Task: estimate the r²SCAN result for Sr2IrB10 (Pbam).
Answer: absolute value of eQV_zz/h at the iridium nucleus 555 MHz and highest zero-field quadrupole resonance frequency of the Ir nuclei 299 MHz

Task: estimate the r²SCAN result for IrAuZn2 (Cmmm).
Answer: absolute value of eQV_zz/h at the gold nucleus 334 MHz and highest zero-field quadrupole resonance frequency of the Au nuclei 169 MHz

Task: estimate the r²SCAN result for Hf2ZrRhAu2Al3 (Amm2).
Answer: absolute value of eQV_zz/h at the gold nucleus 171 MHz and highest zero-field quadrupole resonance frequency of the Au nuclei 86.1 MHz

Task: estimate the r²SCAN+U result for Ag2NiCoF7 (Imma).
Answer: absolute value of eQV_zz/h at the cobalt nucleus 179 MHz and highest zero-field quadrupole resonance frequency of the Co nuclei 35.5 MHz

Task: estimate the r²SCAN result for RuIr2Cu (P4/mmm).
Answer: absolute value of eQV_zz/h at the iridium nucleus 199 MHz and highest zero-field quadrupole resonance frequency of the Ir nuclei 99.3 MHz

Q: What does r²SCAN give for Sr2Mg3Ir2 (C2/m)?
A: The absolute value of eQV_zz/h at the iridium nucleus is 317 MHz and the highest zero-field quadrupole resonance frequency of the Ir nuclei is 180 MHz.

Task: estimate the r²SCAN+rVV10 result for BaAuBi3 (Pmn21).
Answer: absolute value of eQV_zz/h at the gold nucleus 105 MHz and highest zero-field quadrupole resonance frequency of the Au nuclei 58.3 MHz

Task: estimate the r²SCAN result for MgAu6Zn8 (R-3).
Answer: absolute value of eQV_zz/h at the gold nucleus 135 MHz and highest zero-field quadrupole resonance frequency of the Au nuclei 68.9 MHz

Task: estimate the r²SCAN+rVV10 result for BaSr3Ir (Pmn21).
Answer: absolute value of eQV_zz/h at the iridium nucleus 229 MHz and highest zero-field quadrupole resonance frequency of the Ir nuclei 116 MHz

Q: What does r²SCAN give for CaIrO3 (Pnma)?
A: The absolute value of eQV_zz/h at the iridium nucleus is 239 MHz and the highest zero-field quadrupole resonance frequency of the Ir nuclei is 126 MHz.

Task: estimate the r²SCAN result for TaV5Ir2 (P-4m2).
Answer: absolute value of eQV_zz/h at the iridium nucleus 67.3 MHz and highest zero-field quadrupole resonance frequency of the Ir nuclei 33.7 MHz

Q: What does r²SCAN give for Ni2Cu3Au2 (C2/m)?
A: The absolute value of eQV_zz/h at the gold nucleus is 39.3 MHz and the highest zero-field quadrupole resonance frequency of the Au nuclei is 22.6 MHz.

Q: What does r²SCAN give for La2Rh3IrSi4 (P-4m2)?
A: The absolute value of eQV_zz/h at the iridium nucleus is 145 MHz and the highest zero-field quadrupole resonance frequency of the Ir nuclei is 72.6 MHz.

Task: estimate the r²SCAN+rVV10 result for KHgPS4 (P21/m).
Answer: absolute value of eQV_zz/h at the mercury nucleus 268 MHz and highest zero-field quadrupole resonance frequency of the Hg nuclei 144 MHz

Task: estimate the r²SCAN result for MgAu2In (P2/m).
Answer: absolute value of eQV_zz/h at the gold nucleus 113 MHz and highest zero-field quadrupole resonance frequency of the Au nuclei 56.5 MHz

Q: What does r²SCAN+rVV10 give for ordered Mg0.5Hg0.5Te (I-42d)?
A: The absolute value of eQV_zz/h at the mercury nucleus is 2.65 MHz and the highest zero-field quadrupole resonance frequency of the Hg nuclei is 1.33 MHz.